DFT results

[GGA-PBE] AlInMgO₄ (R3m), (11-20)-oriented surface, thickness t = 4.9 Å (remark: doubtful: it includes the strain energy of another functional's geometry): surface energy = 1.20 J/m2
[GGA-PBE] Pt2Ni3 (C2/m): volume = 13.0 Å³/atom